Computed values

Compound  Space group  Case  Functional  Remark  Result
Sc5Ru4In  P4/mmm  (101) surface, 9.4 Å film  DFT-PBEsol  -  γ_surf 2.17 J m⁻²
rhombohedral Pt2PdNi5  R3m  Co substitutional on Ni (Co_Ni) (site 4 of 5), 5% Co-doped  DFT-PBEsol  -  DOS near EF (about ±0.4 eV) 1.413 states/eV per atom; spin polarization P close to the Fermi level -61.50 %; cell spin magnetic moment 18.3 μB; highest spin moment of any atom 1.963 μB
SnZrBr6  C2/m  sheet, 2 layers  HSE06+D3  -  theoretical direct band gap 2.687 eV
tetragonal La3AuGa2(110) slab  P4/mmm  d_slab = 5.3 Å  DFT-PBEsol  -  work function Φ 2.81 eV
monoclinic Na3ErCl6(010) slab  P2_1/c  d_slab = 3.6 Å  r²SCAN+SOC  -  theoretical energy band gap 0.85 eV
CoNi2  -  (001) film, about 10 Å thick, with Ru for the outermost Ni  DFT-HSE06  -  work function Φ 4.87 eV
orthorhombic Co5Ga3  Cmmm  neutral vacant Ga site (Va_Ga) (14-fold site), 32-atom cell, Co-rich growth conditions  DFT-PBEsol  -  E_form 1.98 eV
hexagonal LaNi6Ge4  P-6m2  neutral N interstitial (N_i), 33-atom simulation cell, with respect to the elemental phases  DFT-HSE06  doubtful: it includes the strain energy of another functional's geometry  E_form 1.53 eV